Calculated properties

According to r2SCAN meta-GGA, SrAgTiTaO6 [R3] has a heat of formation of -2.83 eV atom⁻¹. According to r2SCAN+rVV10, HfSi2N4 [R-3m] has a heat of formation of -1.33 eV atom⁻¹. At the r2SCAN+rVV10 level, Li2CO3·H2O [P2_1/c] shows a heat of formation of -1.71 eV atom⁻¹. According to HSEsol, ScTh3N5 [P3m1] has a heat of formation of -1.72 eV atom⁻¹. According to r2SCAN meta-GGA, Ac2ScGaO6 [R-3] has a heat of formation of -3.40 eV atom⁻¹. According to r2SCAN+rVV10, BaLaHOF2 [P4mm] has a heat of formation of -3.30 eV atom⁻¹. According to r2SCAN meta-GGA, ZnH(OH) [P3m1] has a heat of formation of -0.73 eV atom⁻¹. According to DFT (PBEsol), ZrGe7O16 [C2] has a heat of formation of -1.84 eV atom⁻¹.